DFT results

| Crystal | Case | Functional | Remark | Maximum ΔEB(In 3d) over 25 In-occupied sites, referenced to the mean for In in the defect-free film [eV] | 1-standard-deviation spread of the In 3d XPS chemical shift over the 25 sites at which that atom is indium [eV] | ΔEB(In 3d) relative to the In average in the defect-free film (mean of the 3 sites coordinated to 3 O) [eV] | ΔEB(In 3d) relative to the In average in the defect-free film (mean of the 20 sites coordinated to 4 O) [eV] |
|---|---|---|---|---|---|---|---|
| low-density a-InGaZnO4 (ρ = 5.53 g/cm³) | metal with a share of the trapped electrons at an O vacancy (charge 0) | LAK ΔSCF on r2SCAN geometries | not checked against measurements; a learned potential made the glass; some sites may ionize in a larger cell; some sites include a lasting rearrangement of the glass | 0.59 | 0.33 | 0.15 | -0.37 |